Task: estimate the r²SCAN+rVV10 result for CsCeScS5 (Cmcm).
Answer: electron effective mass along [100] 7.0 m₀

Q: What does r²SCAN give for CoPt₃ (P4/mmm)?
A: The K0 is 253 GPa.

Task: estimate the r²SCAN result for ScCu₄In (F4̄3m).
Answer: density of states at the Fermi energy 0.067 per eV per atom

Q: What does r²SCAN+U give for SrLa₂Mn₃O₉ (P3̄m1)?
A: The G is 104 GPa, the modulus of elasticity in tension is 264 GPa, the ν is 0.26, the density is 6.41 g/cm^3, the bulk modulus under hydrostatic loading is 185 GPa and the elastic anisotropy (universal index) is 0.01.